Computed values

With OFR2, we obtain for hexagonal Mg7Pb (P-6m2) a calculated band gap of 0.00 eV. Calculations on trigonal Fe2Sn (P-3m1) (spins ferromagnetic) with hybrid DFT (HSE06) yield a calculated band gap of 0.00 eV. With HISS, we obtain for HfPdAgAl (F-43m) a calculated band gap of 0.00 eV. Calculations on TiCoNiAl (P4222) with optB86b-vdW yield a calculated band gap of 0.00 eV. With hybrid DFT (HSE06), we obtain for Sn2GeTe6 (R-3) a calculated band gap of 0.00 eV. Calculations on CoNi3 (P-6m2) (+1.5% biaxial strain in the (0001) plane) with DFT (LDA) yield a calculated band gap of 0.00 eV. Calculations on rhombohedral Mg2CdSn2S5 (R3m) with GW (G0W0 from HSE06) yield a calculated band gap of 1.03 eV. With DFT (PBEsol), we obtain for RhSn2 (Cmce) (-1% uniaxial strain along [100]) a calculated band gap of 0.00 eV. In the lab, unstrained RhSn2 (C16, I4/mcm) shows a band gap of 0 eV (a metal, no gap). Calculations on tetragonal WFeIr2 (P4/mmm) with hybrid DFT (HSE06) yield a calculated band gap of 0.00 eV. With HSE06+D3(BJ), we obtain for triclinic C10H12N2O8S2 (P-1) (at 1.5 GPa) (remark: doubtful: the cell isn't fully relaxed) a calculated band gap of 5.05 eV. With hybrid DFT (HSE06), we obtain for Ru2Ni3Al3Si2 (Amm2) a calculated band gap of 0.00 eV. Calculations on rhombohedral Al5PSb4 (R3m) (+1.5% biaxial strain in the (0001) plane, other dimensions held) with r2SCAN+rVV10 yield a calculated band gap of 0.58 eV. Calculations on Ga2BPAs2 (Imm2) (+1% biaxial strain in the (001) plane) with SOGGA11-X yield a calculated band gap of 2.77 eV. With HLE17, we obtain for orthorhombic yttrium monoaluminate (YAlO3) (Pnma) (-0.5% biaxial strain in the (001) plane) a calculated band gap of 6.29 eV. With N12-SX, we obtain for triclinic ZrTiSi4 (P-1) (+4.5% shear strain between [100] and [010]) a calculated band gap of 0.00 eV. With DFT (PBEsol), we obtain for trigonal RuIr (P-3m1) (-3% biaxial strain in the (0001) plane, other dimensions held) a calculated band gap of 0.00 eV. Calculations on W2TiS2Se4 (P3m1) with HSE12 yield a calculated band gap of 0.00 eV. With optPBE-vdW, we obtain for Co8InSiAl6 (Fmmm) a calculated band gap of 0.00 eV. Calculations on rhombohedral CsFeF6 (R-3m) with PBE0 yield a calculated band gap of 4.60 eV. With HISS, we obtain for cubic krypton (Kr) (Im-3m) a calculated band gap of 9.27 eV. When Kr (solid, Fm-3m) is measured, the band gap is 11.62 eV (4.2 K, exciton absorption series limit). With vdW-DF-cx, we obtain for cubic TaIr (Pm-3m) a calculated band gap of 0.00 eV. Calculations on Cu2HfTe3 (C2/m) with BEEF-vdW yield a calculated band gap of 0.25 eV. With MS1, we obtain for orthorhombic MgY2O4 (Cmce) a calculated band gap of 4.61 eV. Calculations on monoclinic AsOF (P21) with rVV10 yield a calculated band gap of 3.60 eV.